Within DFT (PBEsol), a Na-for-Cu substitution in chalcopyrite CuBSe2 (1 in 8) is found to have a substitution energy of -0.29 eV.

Within rVV10, a nanosheet of AgCrP2S6 (P2/c) (2 layers) (remark: not the ground state) is found to have an electron affinity of 5.22 eV.

the UPb2TeO8(001) surface (P2_1/c) (4.0 Å film) was studied in DFT (r2SCAN), where its ionization energy equals 6.23 eV.

Within r²SCAN+D3(BJ)-ATM, a nanosheet of ordered Hf0.4Zr0.6Se2 (C2/m) (2 layers) is found to have a computed smallest direct gap of 0.834 eV.